{"compound": "Ba2CoRhO6", "space_group": "No. 139", "method": "r2SCAN+U", "CIELAB lightness": 60, "colour parameter a*": 9, "b* (CIELAB color)": 21, "CIELAB chroma C*": 23}
{"compound": "LiAgZrSe3", "space_group": "No. 11", "method": "DFT-r2SCAN", "energy offset between the first and second valence bands [eV]": 0.02}
{"compound": "C16H20CaO12P2", "space_group": "P-1", "method": "r2SCAN+rVV10", "number of 2p electrons per oxygen atom in filled states": 4.9, "VBM-referenced center of mass of the occupied O 2p partial DOS [eV]": -3.59}
{"compound": "Mn2CoGaC", "space_group": "No. 123", "method": "DFT-r2SCAN", "worst-axis resistivity scaling figure of merit ρ0 × λ [×10⁻¹⁶ Ω m²]": 14.8, "spin polarization P of the electric current [%]": 11}
{"compound": "HfNbMn2", "space_group": "No. 139", "method": "DFT-r2SCAN", "interband part of Im ε(ω) at a photon energy of 0.5 eV": 37, "interband part of Im ε(ω) at a photon energy of 0.75 eV": 38, "interband part of Im ε(ω) at a photon energy of 1 eV": 27, "interband part of Im ε(ω) at a photon energy of 1.25 eV": 27, "interband part of Im ε(ω) at a photon energy of 1.5 eV": 29, "interband part of Im ε(ω) at a photon energy of 2 eV": 39}
{"compound": "Pb4Ti3TeO13", "space_group": "No. 160", "method": "DFT-r2SCAN", "hole effective mass in the ab plane [m_0]": 1.5, "hole effective mass along the c axis [m_0]": 1.8}
{"compound": "Sc2AuIn", "space_group": "No. 225", "method": "DFT-r2SCAN", "plasma energy [eV]": 4.08, "root-mean-square Fermi velocity [×10⁵ m/s]": 5.00, "ρ0λ product [×10⁻¹⁶ Ω m²]": 15.4}
{"compound": "CuSb3(PO4)6", "space_group": "No. 146", "method": "DFT-r2SCAN", "hole effective mass in the ab plane [m_0]": 24, "hole effective mass along the c axis [m_0]": 16}
{"compound": "Ca3Y2TaN6", "space_group": "No. 12", "method": "DFT-r2SCAN", "elastic constant C11 [GPa]": 297, "elastic constant C12 [GPa]": 88.1, "elastic constant C13 [GPa]": 76.7, "elastic constant C22 [GPa]": 294, "elastic constant C23 [GPa]": 74.8, "elastic constant C33 [GPa]": 275}
{"compound": "ZrCo4Ni", "space_group": "F-43m", "method": "DFT-HSE06", "calculated E_gap [eV]": 0.00}
{"compound": "BiNiO(AsO4)", "space_group": "No. 2", "method": "r2SCAN+U", "average volume of bismuth atoms by Bader partitioning [Å^3]": 19.4, "average volume of nickel atoms by Bader partitioning [Å^3]": 9.0, "average volume of arsenic atoms by Bader partitioning [Å^3]": 7.8, "average volume of oxygen atoms by Bader partitioning [Å^3]": 13.7}
{"compound": "HfAgGa", "space_group": "No. 187", "method": "DFT-r2SCAN", "bandgap calculated with spin–orbit coupling (SOC) [eV]": 0.00}